Computed values

## VPt8 (I4/mmm)
a learned potential, on slabs that it relaxed and DFT didn't results
weighted surface energy ⟨γ⟩ from the Wulff construction (slabs optimised with an ML potential, not with DFT): 2.44 J m⁻²
relative area of the predominant {hkl} family on the equilibrium crystal shape (ECS), from MLIP-optimized slabs without DFT reoptimization: 55.5 %
equilibrium morphology flatness from MLFF-optimised slabs without DFT re-optimisation: 1
equilibrium morphology elongation (slabs optimised with an ML potential, not with DFT): 1.08
equilibrium morphology sphericity (slabs optimised by ML potential, not by DFT): 0.94

## Ag2BeGeSe4 (I-42m), (101) surface
r²SCAN+rVV10 results
remark: perhaps lowered by a distortion
surface energy σ: 0.53 J m⁻²

## Sc3PbC (Pm-3m)
RPA on RPBE's orbitals, for r²SCAN+rVV10's lowest face results
γ_RPA: 1.43 J m⁻²

## DyGa3 (Pm-3m), (211) surface
RPBE results
nitrogen adsorption energy calculated with the RPBE functional: 0.02 eV

## BaGa2O4 (P63)
r2SCAN meta-GGA results
mean atomic volume: 15.7 Å^3/atom

## AuHg8As15 (Cm)
r²SCAN+rVV10 results
ρ: 8.61 g/cm³
decomposition energy (negative if stable): 73 meV atom⁻¹
E_coh: 2.25 eV/atom
N(EF): 0.27 per eV per atom

## Y11TcF36 (P1)
r2SCAN meta-GGA results
remark: the magnetic order is undecided
net spin moment: 0.08 μB per atom

## Lu3AlO6 (R-3)
r2SCAN meta-GGA results
r2SCAN high-frequency relative permittivity: 3.72